DFT results

formula	space group	case	functional	result
platinum tin antimonide Pt6SnSb	P4mm, No. 99	-	r²SCAN	bulk modulus K 189 GPa
hafnium beryllium silicide HfBeSi	P63/mmc, No. 194	-	r²SCAN	theoretical density 8.52 g/cm³; decomposition energy (negative if stable) -89 meV/atom; atomization energy per atom 5.63 eV per atom; total density of states (TDOS) at E_F 0.12 per eV per atom
bismuth magnesium telluride Bi2MgTe4	C2/m, No. 12	-	r2SCANh	mean atomic volume 34.4 Å^3/atom
Fe2CoNiPt2 intermetallic	Fdd2, No. 43	-	r²SCAN	net magnetic moment μ 1.60 μB/atom
AgSrAsO4(010) surface	Cmcm, No. 63	-	r²SCAN	surface energy per unit area 0.64 J/m2
V4O9	Pbcn	-	r2SCAN+U	overpotential for the oxygen evolution reaction (OER) 1.42 V; reaction free energy of the OH* → O* step 0.54 eV; OH* binding free energy ΔG_OH 0.69 eV
MnTi3O6	P1	-	r2SCAN+U	shear modulus 72 GPa; modulus of elasticity 191 GPa
Hf2BN	P63/mmc, No. 194	-	r²SCAN	shear modulus 172 GPa; modulus of elasticity 415 GPa
Co2TiSi	Fm-3m	double counting: fixed, kelvin: 600	r2SCAN+DMFT at 600 K with a fixed double counting	relative DMFT spectral weight of the magnetic ions at the poorer gap edge (taken as 0 for no gap or a gap set by a wide band) 0.00 %
Li6GaAl(O2)8	C2/m	-	r²SCAN	theoretical density 3.14 g/cm³; decomposition energy (negative if stable) 188 meV/atom; total density of states (TDOS) at E_F 0.29 per eV per atom
BeLa2GeO6	Fm-3m, No. 225	-	DD-RSH-CAM with spin-orbit coupling	computed band gap E_g 5.84 eV
Al2MgSiC3	Pmn21, No. 31	-	r²SCAN	r2SCAN electronic dielectric constant 7.27